DFT results

[AM05] tetragonal Sn2Pd9V in P4/mmm, tetragonal, In-on-Sn substitution (In_Sn), 1 of 4 replaced (remark: doubtful): total spin magnetic moment of the cell = 1.272 μB
[HSEsol] Ca4PdO6 in R-3c, Mg substituting for Ca (6-fold site), 1 in 16: calculated width of the largest electronic gap close to E_F = 3.637 eV, calculated occupied-unoccupied gap = 3.637 eV
[PBEsol] InAl3P2As2 in Cm: E_form = -0.4 eV/atom
[PBEsol] tetragonal Pt8Ru in I4/mmm, tetragonal: density of states within about 0.2 eV of the Fermi energy = 1.793 states/eV per atom, arithmetic mean of the Voigt and Reuss shear moduli = 88.61 GPa, E_Hill = 241.6 GPa, elastic constant C11 = 412.8 GPa, elastic constant C12 = 218.8 GPa, elastic constant C13 = 248.8 GPa
[r2SCAN] La2FeIn8 in P4/mmm, Mn substituting for Fe, 1 in 4 (remark: not the ground state): a = 4.759 Å, cell length c = 12.41 Å, doped-site bond distance d_avg, averaged over the 8 nearest neighbours = 2.851 Å, volume change per atom = 0.642 %
[PBEsol] Rb3Tl3Cl2Br4 in Cm: bulk modulus = 18 GPa
[HSE06] monoclinic tungsten trioxide in P2_1/c, monoclinic, Cd-on-W substitution (CdW) (site 2 of 2), 1 of 8 replaced: calculated width of the largest electronic gap close to E_F = 1.431 eV, calculated occupied-unoccupied gap = 1.431 eV, total spin magnetic moment of the cell = 4 μB, largest atomic spin magnetic moment = 1.125 μB [experiment: undoped WO3 (P21/c): band gap 2.6 eV]
[r2SCAN] K4Hf5O12 in P-3m1: calculated width of the largest electronic gap close to E_F = 3.805 eV, calculated occupied-unoccupied gap = 3.805 eV
[HSE06] monoclinic AgPt2(100) slab in P2_1/m, monoclinic, 8.1 Å thick film (remark: doubtful: it includes the strain energy of another functional's geometry): surface energy γ = 1.3 J m-2
[PBEsol+SOC] K2UF6 in P-62m (remark: doubtful: the moment doesn't fit the electron count, so bands are partly filled on this k-mesh): largest atomic spin magnetic moment = 1.565 μB, max. abs. orbital moment on a single atom = 2.900 μB
[HSE06] tetragonal Zn2CoSc3(110) slab in P4/mmm, tetragonal, 9.0 Å thick film (remark: doubtful): work function Φ = 3.7 eV
[HSEsol] cubic Sc3SiC in Pm-3m, cubic, Sn-on-Si substitution (SnSi), 1 of 7 replaced: density of states within about 0.4 eV of the Fermi energy = 0.376 states/eV per atom
[HISS] Co3Al4 in C2/m: calculated band gap E_g = 0.0 eV
[PBEsol] monoclinic PbSnFe10 in C2/m, monoclinic: net spin moment = 1.8 μ_B/atom
[r2SCAN+D3(BJ)] AlGe13C2 in P1, far pair: density of states within about 0.4 eV of the Fermi energy = 0.139 states/eV per atom
[HSE06] rhombohedral Al2Zn3Se6 in R3, rhombohedral, In-on-Zn substitution (InZn), 8.33% In-doped: calculated width of the largest electronic gap close to E_F = 1.865 eV, calculated occupied-unoccupied gap = 0.305 eV, largest atomic spin magnetic moment = 0.236 μB
[r2SCAN+D3(BJ)] trigonal Pt5S5Se3Te2 in P3m1, trigonal: a = 3.707 Å, cell length c = 25.52 Å
[vdW-DF-cx] SrNi3Al2 in P6/mmm, Zn substituting for Al, 1 in 12: density of states within about 0.4 eV of the Fermi energy = 0.462 states/eV per atom
[OFR2] monoclinic mercury tungstate in C2/c, monoclinic, Al-on-Hg substitution (AlHg), 1 of 4 replaced: calculated width of the largest electronic gap close to E_F = 2.200 eV, calculated occupied-unoccupied gap = 0.000 eV
[mBEEF] tetragonal InAg2Mg2(100) slab in P4/mbm, tetragonal, 7.5 Å thick film (remark: doubtful: it includes the strain energy of another functional's geometry): surface energy γ = 0.8 J m-2
[LDA] tetragonal ordered CdS0.5Se0.5 in I-42d, tetragonal: calculated band gap E_g = 0.6 eV
[PET-OMAD-S (machine-learned potential)] rhombohedral Al6CuLa2Si4 in R-3m, rhombohedral: arithmetic mean of the Voigt and Reuss shear moduli = 39.17 GPa, E_Hill = 100.3 GPa, elastic constant C11 = 127.3 GPa, elastic constant C12 = 45.06 GPa, elastic constant C13 = 53.41 GPa, elastic constant C33 = 125.8 GPa
[PBEsol] tetragonal Al2CS(110) slab in I-42d, tetragonal, 8.9 Å thick film: surface energy γ = 1.6 J m-2
[LDA] cubic AlFeCrHf(110) slab in F-43m, cubic, 6.5 Å thick film: largest atomic spin magnetic moment = 2.996 μB